Relaxed structures from a DFT study of these cases:
- MoOCl4 adsorbed on AlN(0001), with NH2 on three in four of the top Al atoms and NH3 on the rest
- the reaction N-H* + MoOCl4 → N-MoOCl3* + HCl on AlN(0001), with NH2 on three in four of the top Al atoms and NH3 on the rest
- the reaction N-H* + MoOCl4 → N-MoCl4(OH)* on AlN(0001), with NH2 on three in four of the top Al atoms and NH3 on the rest

They can include metastable forms and reference structures, such as a clean host or a free molecule. Learned potentials proposed many of the starting structures, and made any amorphous part.

A slab (Al48Cl3H35MoN60O), relaxed in r2SCAN+rVV10 with the first 57 atoms held:
148
Lattice="10.7517 0 0 -5.3759 9.3113 0 0 0 30" pbc="T T F"
H 1.787 0.009 6
H -0.886 1.552 6
H 1.786 3.095 6
H 7.163 3.113 6
H 4.49 4.656 6
H 1.787 6.216 6
H 7.163 6.199 6
H -0.885 7.759 6
H 1.787 9.303 6
N 7.169 0.002 7.022
N 4.48 1.552 7.023
N 9.854 1.552 7.022
N 1.793 3.106 7.022
N 7.169 3.103 7.022
N -0.896 4.656 7.023
N 4.478 4.656 7.022
N -3.583 6.209 7.023
N 1.793 6.206 7.022
N -0.897 7.76 7.023
N 4.48 7.759 7.023
N -3.583 9.31 7.023
Al 3.621 0.063 7.587
Al 0.896 1.552 7.617
Al 6.199 1.552 7.587
Al 3.62 3.04 7.587
Al -1.755 3.167 7.587
Al 0.823 4.656 7.587
Al 6.272 4.656 7.617
Al -1.755 6.144 7.587
Al 3.62 6.271 7.587
Al 0.896 7.76 7.617
Al 6.199 7.759 7.587
Al 3.621 9.248 7.587
N 3.584 0 9.482
N 8.96 0 9.482
N 0.896 1.552 9.482
N 6.272 1.552 9.482
N -1.792 3.104 9.482
N 3.584 3.104 9.482
N 0.896 4.656 9.482
N 6.272 4.656 9.482
N -1.792 6.208 9.482
N 3.584 6.208 9.482
N -4.48 7.759 9.482
N 0.896 7.759 9.482
Al 1.792 0 10.07
Al 7.168 0 10.07
Al -0.896 1.552 10.07
Al 4.48 1.552 10.07
Al 1.792 3.104 10.07
Al 7.168 3.104 10.07
Al -0.896 4.656 10.07
Al 4.48 4.656 10.07
Al -3.584 6.208 10.07
Al 1.792 6.208 10.07
Al -0.896 7.759 10.07
Al 4.48 7.759 10.07
N 1.793 0.002 11.947
N -0.887 1.554 11.947
N 7.164 3.11 11.942
N -0.898 4.659 11.947
N 4.48 4.653 11.949
N 1.793 6.211 11.949
N 1.792 9.305 11.943
N 4.478 1.547 11.961
N 1.79 3.098 11.965
N 7.158 6.21 11.953
N -0.894 7.764 11.955
N 4.486 7.756 11.962
Al 8.96 0.004 12.55
Al 0.898 1.535 12.579
Al 6.281 1.551 12.552
Al 3.592 3.106 12.565
Al 8.956 3.105 12.551
Al 0.891 4.666 12.554
Al 6.267 4.656 12.579
Al -1.8 6.212 12.558
Al 3.583 6.2 12.573
Al -4.47 7.771 12.581
Al 0.898 7.758 12.58
Al -1.802 9.307 12.583
N 8.967 0.011 14.421
N 6.289 1.546 14.421
N 8.954 3.109 14.421
N 0.888 4.662 14.439
N 6.257 4.652 14.448
N -1.807 6.207 14.427
N 0.907 1.53 14.467
N 3.59 3.096 14.462
N 3.587 6.2 14.458
N -4.469 7.794 14.477
N 0.902 7.755 14.455
N -1.81 9.31 14.48
Al 4.508 1.539 14.993
Al 1.792 3.101 14.958
Al -0.913 4.658 14.993
Al 4.475 7.771 14.974
Al -0.903 1.566 15.051
Al 7.166 3.107 15.062
Al 4.484 4.649 15.122
Al 1.795 6.214 15.1
Al 7.149 6.202 15.064
Al -0.891 7.742 15.069
Al 1.806 9.307 15.059
Al 1.797 0.009 15.175
N 7.129 0.033 16.91
N 4.684 1.424 16.899
N -0.903 1.777 16.857
N 1.592 3.199 16.857
N 7.198 3.235 16.908
N -1.075 4.769 16.925
N 1.844 6.171 16.942
N 6.945 6.27 16.865
N -0.824 7.581 16.886
N 4.411 7.799 16.9
H 0.658 2.752 17.017
N 4.452 4.541 16.953
N 1.81 0.074 17.137
H 5.601 0.924 17.084
H 1.554 4.204 17.091
H -2.008 4.361 17.149
H 6.344 3.697 17.215
H -1.032 5.789 17.152
H 3.53 7.376 17.207
H 7.899 0.532 17.342
H 9.117 2.327 17.284
H 5.195 7.24 17.266
H 1.743 8.426 17.34
H 4.463 8.728 17.311
H 3.963 0.88 17.366
H 4.731 2.331 17.36
H -3.575 7.123 17.351
H -1.689 7.673 17.402
H -0.164 8.133 17.415
H 7.238 2.386 17.457
H 2.221 2.761 17.536
H -0.414 4.289 17.519
H 5.019 5.175 17.501
H 7.156 5.513 17.498
H 2.599 5.768 17.479
H 1.067 6.438 17.531
H -0.431 1.292 17.611
H 3.787 4.099 17.569
Mo 1.735 0.191 18.893
O 0.325 1.083 19.266
Cl 2.983 2.224 19.445
Cl 6.1 7.518 19.658
Cl -1.656 8.535 19.82
